Calculated properties

| compound | space group | functional | ε_elec from r2SCAN |
|---|---|---|---|
| magnesium thioindate | I4̄2m | DFT-r2SCAN | 4.88 |
| S4 Sn1 Zn2 | I4̄2m | DFT-r2SCAN | 5.67 |
| silver zinc iodide | I4̄2m | DFT-r2SCAN | 4.28 |